Calculated properties

When monoclinic VNi5 (C2/m) is calculated with DFT (r2SCAN), the elastic constant C46 is 0.0 GPa.

When triclinic CaTi11O20 (P-1) is calculated with r²SCAN+U, the elastic constant C44 is 74.5 GPa, the elastic constant C55 is 87.4 GPa, the elastic constant C66 is 71.7 GPa, the elastic constant C14 is -0.9 GPa, the elastic constant C15 is -9.8 GPa and the elastic constant C16 is -5.3 GPa.

When tetragonal LaFe9Si4 (I4/mcm) is calculated with DFT (r2SCAN), the elastic constant C11 is 188 GPa, the elastic constant C12 is 75.5 GPa, the elastic constant C13 is 73.5 GPa, the elastic constant C33 is 220 GPa, the elastic constant C44 is 60.7 GPa and the elastic constant C66 is 74.7 GPa.

When orthorhombic Ni5Al6 (Immm) is calculated with DFT (r2SCAN), the elastic constant C11 is 290 GPa, the elastic constant C12 is 128 GPa, the elastic constant C13 is 57.0 GPa, the elastic constant C22 is 226 GPa, the elastic constant C23 is 129 GPa and the elastic constant C33 is 282 GPa.